DFT results

Formula & Symmetry & System & Method & Remark & Result & measured \\
\hline
WSSe & - & 2D sheet & HSE06 & - & calculated direct band gap 2.127 eV & - \\
SnZnSSe & - & 2D sheet, uniaxially strained in-plane by +1%, normal to a shortest lattice vector & HSE06 & - & calculated electronic band gap 0.72 eV & - \\
LiScNb2O6 & P4/mmm & - & MACE-MPA-0 (machine-learned potential) & - & lowest zone-center optical phonon frequency (negative if imaginary) -289.5 cm⁻¹ & - \\
elemental silver & C2/m & biaxially strained by +2.4% in the (001) plane & WC & - & calculated electronic band gap 0.00 eV & unstrained Ag (Fm-3m): band gap 0 eV (a metal, no gap) \\
K2ClBr & R-3m & - & PBEsol & without LO-TO splitting & highest phonon wavenumber at q = 0 (without LO–TO splitting) 150 cm⁻¹ & - \\
Ge2SeTe & P4/mmm & pressure: 0.5 GPa & r2SCAN & - & lowest zone-center optical phonon frequency (negative if imaginary) -125.3 cm⁻¹ & - \\
TiMoN2 & P-3m1 & pressure: 5 GPa & PBEsol & - & a 2.818 Å; cell parameter along the c axis 5.510 Å; ρ_calc 7.531 g/cc; ⟨dNN⟩ 2.118 Å; shortest bond length from N to its first coordination sphere 2.103 Å; longest N bond length in the first coordination shell 2.161 Å & - \\
YAl3N4 & Cmmm & - & PBE & - & enthalpy of formation -1.08 eV per atom & - \\
ZnGeSi2N4 & I-4 & -3% uniaxial strain along [001] & PBEsol & - & volume 11.1 A^3/atom & - \\
MoSiC2 & P63mc & ordering with P3m1 symmetry, 50% of pairs unlike & revPBE & - & density of states within about 0.4 eV of the Fermi energy 0.503 states/eV per atom & - \\
Sc3AlN4 & P-43m & [110] axis strained uniaxially by +0.75% & PBEsol & - & volume 13.3 A^3/atom & - \\
Rb2NaAgTi2O6 & C2 & +4.5% shear strain between [001] and [010] & r2SCAN & doubtful & direction-averaged hole mass mh (harmonic mean) 5.701 m0 & - \\